* elementary step HCl(ads) + O(ads) → OH(ads) + Cl(ads) on Mo(111): harmonic transition-state theory on RPBE//rev-vdW-DF2 (remark: no saddle, as the path falls straight to the products; a reactant or product has no intact minimum) log10 of the backward rate constant in s⁻¹ (300 °C, per site at unit coverages) -1.2
* decomposition of adsorbed SiFI2 to adsorbed SiFI and adsorbed I on the silicon-terminated (10-11) face of hexagonal MoSi2: harmonic transition-state theory on r2SCAN+rVV10//rev-vdW-DF2 (remark: the same calculation in rev-vdW-DF2 missed its lab check on barriers; the surface itself rearranges) log10 of the backward rate constant in s⁻¹ (300 °C, per site at unit coverages) 3.8
* SiH4(ads) → SiH3(ads) + H(ads) on C54 TiSi2(111) (Si termination, N(CH3)2 precoverage 3.7 nm⁻²), A = 1.36 nm²: harmonic transition-state theory on rev-vdW-DF2 (remark: this method missed its lab check on clean surfaces' barriers; the barrier may be far too high, as the top wasn't joined to the reactant; no saddle, as the path falls straight to the products) log10 of the backward rate constant in s⁻¹ (300 °C, per site at unit coverages) 5.8, log10 of the reaction probability per collision from the gas (300 °C, if the layer doesn't block it) -5.6
* the reaction Zn(C2H5)2F* → Zn(C2H5)F* + C2H5* on Rh(111): harmonic transition-state theory on r2SCAN+rVV10//rev-vdW-DF2 (remark: the same calculation in rev-vdW-DF2 missed its lab check on barriers; no saddle, as the path falls straight to the products; the slab's lower magnetic state isn't used; a reactant or product has no intact minimum; further bonds break past the saddle) log10 of the backward rate constant in s⁻¹ (300 °C, per site at unit coverages) 8.9
* the reaction Ru(C2H4)Cl(CO)3* → RuCl(CO)3* + C2H4* on Ru(0001): harmonic transition-state theory on r2SCAN+rVV10//rev-vdW-DF2 (remark: the same calculation in rev-vdW-DF2 missed its lab check on barriers; only an estimate, as no saddle converged) log10 of the backward rate constant in s⁻¹ (300 °C, per site at unit coverages) 0.2